Calculated properties

When Ti2In2C [R-3m] is calculated with DFT-r2SCAN, the mean imaginary part of the interband dielectric function from 800 to 2500 nm is 25.

When LaCo2As2 [P4/nmm] is calculated with DFT-r2SCAN, the mean imaginary part of the interband dielectric function from 800 to 2500 nm is 25.

We ran DFT-r2SCAN on YCoGe3 [Cmmm] and found that its mean imaginary part of the interband dielectric function from 800 to 2500 nm is 21.

When MgPt9In2 [P4/mmm] is calculated with DFT-r2SCAN, the mean imaginary part of the interband dielectric function from 800 to 2500 nm is 33.

When SrLaPdPt [Amm2] is calculated with DFT-r2SCAN, the mean imaginary part of the interband dielectric function from 800 to 2500 nm is 20.

We ran DFT-r2SCAN on Sc4In3Ge [Pmm2] and found that its mean imaginary part of the interband dielectric function from 800 to 2500 nm is 23.

When Ti5Ni6Zn [Immm] is calculated with DFT-r2SCAN, the mean imaginary part of the interband dielectric function from 800 to 2500 nm is 38.

We ran DFT-r2SCAN on TmAgSn [P63mc] and found that its mean imaginary part of the interband dielectric function from 800 to 2500 nm is 11.

We ran DFT-r2SCAN on parkerite-type Ni3Bi2Se2 and found that its mean imaginary part of the interband dielectric function from 800 to 2500 nm is 31.

When Ag3Sc2GeSe6 [C2/m] is calculated with DFT-r2SCAN, the mean imaginary part of the interband dielectric function from 800 to 2500 nm is 6.7.

When La2Rh2Sn [C2/c] is calculated with DFT-r2SCAN, the mean imaginary part of the interband dielectric function from 800 to 2500 nm is 32.

We ran DFT-r2SCAN on Pd15CuBi4 [P4/mmm] and found that its mean imaginary part of the interband dielectric function from 800 to 2500 nm is 50.

We ran r²SCAN+rVV10 on Y4BTe3 [Cmmm] and found that its mean imaginary part of the interband dielectric function from 800 to 2500 nm is 7.5.

We ran DFT-r2SCAN on MnPd7Te2 [I4/mmm] and found that its mean imaginary part of the interband dielectric function from 800 to 2500 nm is 40.

When Sc4SnCSb [Cmcm] is calculated with DFT-r2SCAN, the mean imaginary part of the interband dielectric function from 800 to 2500 nm is 16.

We ran DFT-r2SCAN on Dy2Ni3Si5 [Ibam] and found that its mean imaginary part of the interband dielectric function from 800 to 2500 nm is 36.

We ran DFT-r2SCAN on Ca2ScHfP4 [P2/m] and found that its mean imaginary part of the interband dielectric function from 800 to 2500 nm is 12.

When Y5IrSe4 [I4/mmm] is calculated with DFT-r2SCAN, the mean imaginary part of the interband dielectric function from 800 to 2500 nm is 19.

When LaYNiIr [Amm2] is calculated with DFT-r2SCAN, the mean imaginary part of the interband dielectric function from 800 to 2500 nm is 30.

When Ta2Se2S [P21/m] is calculated with DFT-r2SCAN, the mean imaginary part of the interband dielectric function from 800 to 2500 nm is 17.

We ran DFT-r2SCAN on La3Ga4Ge [I4/mcm] and found that its mean imaginary part of the interband dielectric function from 800 to 2500 nm is 36.

When La2Pd3ZnGe4 [P-4m2] is calculated with DFT-r2SCAN, the mean imaginary part of the interband dielectric function from 800 to 2500 nm is 26.

When Zr8Co2Rh [C2/m] is calculated with DFT-r2SCAN, the mean imaginary part of the interband dielectric function from 800 to 2500 nm is 48.

When NbPt2Cu [Pmmn] is calculated with DFT-r2SCAN, the mean imaginary part of the interband dielectric function from 800 to 2500 nm is 25.

We ran DFT-r2SCAN on Tb2Mo3Si4 [P21/c] and found that its mean imaginary part of the interband dielectric function from 800 to 2500 nm is 34.

We ran DFT-r2SCAN on TiRhPtIn [I-4m2] and found that its mean imaginary part of the interband dielectric function from 800 to 2500 nm is 29.

When Ca2IrPdP2 [Pmc21] is calculated with DFT-r2SCAN, the mean imaginary part of the interband dielectric function from 800 to 2500 nm is 14.

When TaAgAl [P21/m] is calculated with DFT-r2SCAN, the mean imaginary part of the interband dielectric function from 800 to 2500 nm is 24.

We ran DFT-r2SCAN on Sr2MgGa3Ge4 [P-4m2] and found that its mean imaginary part of the interband dielectric function from 800 to 2500 nm is 17.

When Y2IrCuGa4 [Amm2] is calculated with DFT-r2SCAN, the mean imaginary part of the interband dielectric function from 800 to 2500 nm is 28.

We ran DFT-r2SCAN on TaRuSi [Ima2] and found that its mean imaginary part of the interband dielectric function from 800 to 2500 nm is 35.

We ran DFT-r2SCAN on LaMg2Ga6 [Immm] and found that its mean imaginary part of the interband dielectric function from 800 to 2500 nm is 32.